Formula  Functional  Result
Cl|Ge2Si4|H at +1% strain with 25×10¹² electrons per cm²  Quantum ESPRESSO (PBE, charged gate)  Stark shift of the band gap 189 meV; t$_{CET}$ 1.65 nm
CN|Si3|Br at +2% strain with 20×10¹² holes per cm²  Ours   (LDA, rigid bands)  Stark shift of the band gap -51 meV; applied gate bias -6.25 V; t$_{CET}$ 1.78 nm
H|Ge1Si1|H at +2% strain with 16.5×10¹² holes per cm²  VASP (PBE, rigid bands)  Stark shift of the band gap 25 meV